First-principles data

According to HSE06, Ga2Ge2TeS in P2/m (remark: doubtful: it includes the strain energy of another functional's geometry) has an energy of mixing from GaGeTe and GaGeS in the R-3m structure of -3.124 meV/atom.